DFT results

ordered Sn0.5Ge0.25Si0.25 (C2) by HISS (remark: doubtful) → theoretical band gap Eg 0.86 eV
AlSiSe (R-3m) by r²SCAN+rVV10 → minimum optical phonon frequency ω_min at the Γ point (imaginary modes negative) 56.21 cm-1, Tr(κL)/3 at 300 K 25.59 W/(m·K), κL perpendicular to c at 300 K 37.24 W/(m·K), κl,avg (300 K, no isotope scattering) 28.32 W/(m·K)